DFT-r2SCAN gives a sheet of Ni2Al2Se5 (space group P-3m1) (2 layers) (remark: not the ground state; doubtful) an E$_{vac}$ − E$_F$ of 3.9 eV. DFT-r2SCAN predicts that a neutral Ga monovacancy (site 4 of 5) in a sheet of InGa$_5$TeSe$_5$ (36-atom cell) (remark: doubtful) has an E$_{vac}$ − E$_F$ of 5.5 eV. DFT-r2SCAN predicts that the (001) Zr$_6$NO$_2$ surface (space group Pnnm, No. 58) (4.9 Å film) has an E$_{vac}$ − E$_F$ of 3.1 eV. DFT-r2SCAN predicts that the (001) Pd$_4$Au$_3$ surface (space group Immm, No. 71) (9.9 Å film) has an E$_{vac}$ − E$_F$ of 4.8 eV. DFT-r2SCAN gives a sheet of ScGeTe3 an E$_{vac}$ − E$_F$ of 5.5 eV. r2SCAN+SOC gives the (010) YIrSi surface (space group Pnma, No. 62) (8.4 Å film) an E$_{vac}$ − E$_F$ of 3.7 eV. HSE03+SOC gives the (100) LaRuGe$_3$ surface (space group I4mm, No. 107) (8.8 Å film) an E$_{vac}$ − E$_F$ of 4.1 eV. MGGAC gives the (001) surface of BaNiSn (space group P213) (13.7 Å film) an E$_{vac}$ − E$_F$ of 3.0 eV. DFT-r2SCAN predicts that the (100) Ru$_3$PtNi$_2$ surface (space group Pmma, No. 51) (7.4 Å film) has an E$_{vac}$ − E$_F$ of 5.1 eV. DFT-r2SCAN predicts that a (110) film of PdCuZnAl (about 11 Å thick, with Ga for the outermost Al) has an E$_{vac}$ − E$_F$ of 4.8 eV. DFT-r2SCAN gives the (110) surface of Mg2AuAg (space group Fm-3m) (6.9 Å film) an E$_{vac}$ − E$_F$ of 4.0 eV. DFT-r2SCAN predicts that the (100) Ti$_2$TaGe$_2$ surface (space group P4/mbm, No. 127) (13.5 Å film) has an E$_{vac}$ − E$_F$ of 4.2 eV. DFT-PBEsol gives the (10-10) ZrOsAs surface (space group P-62m, No. 189) (5.7 Å film) an E$_{vac}$ − E$_F$ of 3.9 eV. HSE12s gives a (110)-cut slab of Sc$_4$RhGa$_3$ (about 9 Å thick) an E$_{vac}$ − E$_F$ of 3.9 eV. DFT-r2SCAN predicts that a (101)-cut slab of Sr$_6$Sb$_3$O$_2$ (about 15 Å thick (on the ordered crystal's own axes), with N for the outermost O) has an E$_{vac}$ − E$_F$ of 3.4 eV. MS-PBEl predicts that the (11-20) CaCuZnAl surface (space group R3m, No. 160) (8.5 Å film) has an E$_{vac}$ − E$_F$ of 3.9 eV. vdW-DF-C09 predicts that the (101) Sr$_2$La$_4$Sn$_3$O$_2$ surface (space group I4/mmm, No. 139) (9.7 Å film) has an E$_{vac}$ − E$_F$ of 2.0 eV. DFT-PBEsol gives the (110) CrRh surface (space group P4/mmm, No. 123) (11.1 Å film) (remark: doubtful) an E$_{vac}$ − E$_F$ of 4.7 eV. DFT-PBEsol predicts that the (101) surface of AuAgIn4 (space group P4/mmm) (15.1 Å film) has an E$_{vac}$ − E$_F$ of 4.1 eV. vdW-DF2 predicts that a (10-10)-cut slab of Y$_4$PdZn$_2$Al (about 7 Å thick ({211} on the underlying cubic axes), with Sn for the outermost Al) has an E$_{vac}$ − E$_F$ of 2.8 eV. r2SCAN+rVV10 predicts that the (110) HfMnIr$_2$ surface (space group Fm-3m, No. 225) (6.7 Å film) has an E$_{vac}$ − E$_F$ of 4.7 eV. rMS-RPBEl predicts that the (111) RhIn$_2$ surface (space group Fm-3m, No. 225) (10.9 Å film) has an E$_{vac}$ − E$_F$ of 3.9 eV. optB88-vdW predicts that the (11-20) NbTi$_2$SiC$_4$ surface (space group P3m1, No. 156) (8.1 Å film) has an E$_{vac}$ − E$_F$ of 3.8 eV. DFT-r2SCAN predicts that the (110) Sc$_4$FeZn$_3$ surface (space group P4/mmm, No. 123) (6.8 Å film) (remark: doubtful) has an E$_{vac}$ − E$_F$ of 3.9 eV.